Q: What does DFT-r2SCAN give for orthorhombic In3ScZr2 (space group Cmmm, no. 65)?
A: The worst-axis ρ0λ is 21.7 ×10⁻¹⁶ Ω m² and the spin polarization of the current is -4 %.

Q: What does DFT-r2SCAN give for tetragonal FeIr2Ru (space group P4/mmm, no. 123)?
A: The worst-axis ρ0λ is 21.1 ×10⁻¹⁶ Ω m².

Q: What does DFT-r2SCAN give for rhombohedral NiSi2Y (space group R-3m, no. 166)?
A: The worst-axis ρ0λ is 17.1 ×10⁻¹⁶ Ω m².

Q: What does DFT-r2SCAN give for La3NiGa8Al2 (space group Pmmm)?
A: The worst-axis ρ0λ is 81.0 ×10⁻¹⁶ Ω m².

Q: What does DFT-r2SCAN give for monoclinic CuIr2Y2 (space group C2/c, no. 15)?
A: The worst-axis ρ0λ is 30.5 ×10⁻¹⁶ Ω m².

Task: estimate the DFT-r2SCAN result for orthorhombic LaPt4Si (space group Cmcm, no. 63).
Answer: worst-axis ρ0λ 34.8 ×10⁻¹⁶ Ω m²

Q: What does DFT-r2SCAN give for monoclinic tantalum diphosphide (TaP2) (space group C2/m, no. 12)?
A: The worst-axis ρ0λ is 237 ×10⁻¹⁶ Ω m².

Q: What does DFT-r2SCAN give for monoclinic PtSnSr (space group C2/m, no. 12)?
A: The worst-axis ρ0λ is 46.2 ×10⁻¹⁶ Ω m².

Q: What does DFT-r2SCAN give for rhombohedral BaCa2Ga2Mg2 (space group R-3m, no. 166)?
A: The worst-axis ρ0λ is 65.6 ×10⁻¹⁶ Ω m².

Task: estimate the DFT-r2SCAN result for rhombohedral NiPd (space group R-3m, no. 166).
Answer: worst-axis ρ0λ 13.1 ×10⁻¹⁶ Ω m² and spin polarization of the current 26 %

Q: What does DFT-r2SCAN give for orthorhombic Au6Ca3CuGe4 (space group Imm2, no. 44)?
A: The worst-axis ρ0λ is 40.7 ×10⁻¹⁶ Ω m².

Q: What does DFT-r2SCAN give for tetragonal AuCoZn5 (space group P4/mmm, no. 123)?
A: The worst-axis ρ0λ is 21.2 ×10⁻¹⁶ Ω m².

Task: estimate the DFT-r2SCAN result for monoclinic Au3GaLa3 (space group C2/m, no. 12).
Answer: worst-axis ρ0λ 40.5 ×10⁻¹⁶ Ω m²

Q: What does DFT-r2SCAN give for monoclinic LaNi3P2 (space group C2/m, no. 12)?
A: The worst-axis ρ0λ is 22.2 ×10⁻¹⁶ Ω m² and the spin polarization of the current is 9 %.

Q: What does DFT-r2SCAN give for rhombohedral Ca2In17 (space group R-3m, no. 166)?
A: The worst-axis ρ0λ is 19.6 ×10⁻¹⁶ Ω m².

Q: What does DFT-r2SCAN give for La2InGa4Al3 (space group P-4m2)?
A: The worst-axis ρ0λ is 34.5 ×10⁻¹⁶ Ω m².

Task: estimate the r2SCAN+rVV10 result for monoclinic CuS6Tl2 (space group C2/c, no. 15).
Answer: worst-axis ρ0λ 192 ×10⁻¹⁶ Ω m²

Task: estimate the DFT-r2SCAN result for Ba2MgIn3Ge4 (space group P-4m2).
Answer: worst-axis ρ0λ 202 ×10⁻¹⁶ Ω m²

Task: estimate the DFT-r2SCAN result for orthorhombic Cu4GaGe (space group Cmcm, no. 63).
Answer: worst-axis ρ0λ 14.1 ×10⁻¹⁶ Ω m²

Q: What does DFT-r2SCAN give for tetragonal MnNb5W4 (space group P4/mmm, no. 123)?
A: The worst-axis ρ0λ is 13.6 ×10⁻¹⁶ Ω m² and the spin polarization of the current is -16 %.

Task: estimate the DFT-r2SCAN result for tetragonal CaInMg (space group P4/nmm, no. 129).
Answer: worst-axis ρ0λ 64.4 ×10⁻¹⁶ Ω m²

Task: estimate the DFT-r2SCAN result for monoclinic Bi2Pd3Sb2 (space group C2/m, no. 12).
Answer: worst-axis ρ0λ 20.0 ×10⁻¹⁶ Ω m²

Task: estimate the DFT-r2SCAN result for rhombohedral GePd2Sr (space group R-3m, no. 166).
Answer: worst-axis ρ0λ 64.3 ×10⁻¹⁶ Ω m²

Q: What does DFT-r2SCAN give for monoclinic As3PSe2Y6 (space group C2/m, no. 12)?
A: The worst-axis ρ0λ is 24.5 ×10⁻¹⁶ Ω m².